Calculated properties

At the HSE06 level, Zr2AgAuZn4 (space group Amm2) shows a density of states within about 0.4 eV of the Fermi level of 0.394 states/eV per atom and an energy of mixing from ZrAuZn2 and ZrAgZn2 in the Cmcm structure of 2.948 meV/atom.
At the PBEsol level, a neutral Se_i center in Y4AsSe3 (space group Cmmm) (32-atom simulation cell) shows a density of states within about 0.4 eV of the Fermi level of 0.367 states/eV per atom.
At the r2SCAN+rVV10 level, a neutral Ca vacancy in CaPdNiAl5 (space group Imm2) (32-atom cell) shows a density of states within about 0.4 eV of the Fermi level of 0.374 states/eV per atom.
According to PBEsol, HfNiCuIn (space group F-43m) has a density of states within about 0.4 eV of the Fermi level of 0.430 states/eV per atom.
At the r2SCAN+SOC level, a neutral Ba_i center in Ba2Pt6GaAs (space group R-3m) (30-atom simulation cell) shows a density of states within about 0.4 eV of the Fermi level of 0.328 states/eV per atom.
At the PBEsol level, Ta4CdRh11 (space group Ama2) (distant pair) shows a density of states within about 0.4 eV of the Fermi level of 0.573 states/eV per atom.
According to HSE06, GeSb3 (space group R-3m) has a density of states within about 0.4 eV of the Fermi level of 0.339 states/eV per atom, an elastic constant C11 of 89.52 GPa, an elastic constant C12 of 38.67 GPa, an elastic constant C13 of 18.99 GPa, an elastic constant C33 of 27.39 GPa and an elastic constant C44 of -4.45 GPa.
At the r2SCAN+SOC level, a neutral V_As center in Al2PAs (space group C2/m) (32-atom simulation cell) shows a density of states within about 0.4 eV of the Fermi level of 0.120 states/eV per atom.
According to MS1, a neutral Hf_Ir center in Hf3Ir2Au3 (space group P-62m) (24-atom simulation cell) (remark: doubtful) has a density of states within about 0.4 eV of the Fermi level of 0.558 states/eV per atom.
According to rVV10, HfZrV4 (space group F-43m) has a density of states within about 0.4 eV of the Fermi level of 1.984 states/eV per atom.
According to r2SCAN, Cd substituting for Au in Ta4AuSiC2 (space group P-6m2) (1 in 4) has a density of states within about 0.4 eV of the Fermi level of 0.396 states/eV per atom.
According to HSE06, Pt5ZnAs (space group P4/mmm) has a density of states within about 0.4 eV of the Fermi level of 0.333 states/eV per atom.
According to LDA, Zn7Ga3 (space group P-1) has a density of states within about 0.4 eV of the Fermi level of 0.265 states/eV per atom.
At the PBEsol level, a neutral Rb vacancy in RbAgBr3 (space group I4/m) (30-atom cell) shows a density of states within about 0.4 eV of the Fermi level of 0.365 states/eV per atom.
At the r2SCAN level, a neutral V_N center (site 1 of 2) in Hf5CN4 (space group I4/mmm) (50-atom simulation cell) shows a density of states within about 0.4 eV of the Fermi level of 0.264 states/eV per atom.
At the PBEsol level, Ag2Pt2AlGa (space group Pm) shows a density of states within about 0.4 eV of the Fermi level of 0.253 states/eV per atom and an energy of mixing from Ag4AlGa and Pt4AlGa in the Pmc21 structure of -67.26 meV/atom.
At the HSE12s level, Ta10W8CoRu (space group I4/mmm) shows a density of states within about 0.4 eV of the Fermi level of 0.546 states/eV per atom.
According to r2SCAN+SOC, a Zr_Ti center (3-fold site) in Ti3ZnC2 MAX phase (substituted fraction x = 1/24) has a density of states within about 0.4 eV of the Fermi level of 0.441 states/eV per atom.
According to LDA, CoPtNi2Ge2 (space group P4mm) has a density of states within about 0.4 eV of the Fermi level of 0.831 states/eV per atom.
At the rSCAN level, NbCrMo (space group Imma) shows a density of states within about 0.4 eV of the Fermi level of 1.068 states/eV per atom.
According to WC, a neutral In_Pd center in HfPdIn2 (space group P4/mmm) (32-atom simulation cell) has a density of states within about 0.4 eV of the Fermi level of 0.402 states/eV per atom.
According to r2SCAN, a neutral Se vacancy (6-fold site) in a sheet of In3Se4 (28-atom cell) has a density of states within about 0.4 eV of the Fermi level of 0.140 states/eV per atom.
At the r2SCAN+rVV10 level, a neutral Fe vacancy (site 3 of 4) in Fe7Ni (space group R-3m) (32-atom cell) shows a density of states within about 0.4 eV of the Fermi level of 0.583 states/eV per atom, a spin polarisation near the Fermi level of -55.31 %, a net spin moment of the cell of 76.69 μB and a largest spin moment on one atom of 2.999 μB.
At the HISS level, a neutral V_Ba center in Ba2Au3Sn4Ge (space group P-4m2) (30-atom simulation cell) shows a density of states within about 0.4 eV of the Fermi level of 0.352 states/eV per atom.